DFT results

rev-vdW-DF2 run on *CHCHC(C)O → *CCHC(C)O + *H over Ru(10-15) finished: d(C–H) at the transition state for the bond being cleaved = 1.63 Å, transition-state imaginary-mode wavenumber with immobile slab atoms, sign dropped = 743 1/cm, net adsorbate charge at the transition state from Bader analysis = -1.38 e, zero-point energy correction to the forward activation energy = -0.12 eV